{"compound": "PdPtS2", "space_group": "Pmmm", "system": "at 300 K", "method": "r²SCAN", "frequency below which heat is carried in 100 nm grains (50%) [cm-1]": 87, "frequency below which heat is carried in 100 nm grains (90%) [cm-1]": 166}
{"compound": "L10 MnAl", "method": "GGA-PBEsol", "phonon-limited resistivity at 300 K [μΩ cm]": 14.0}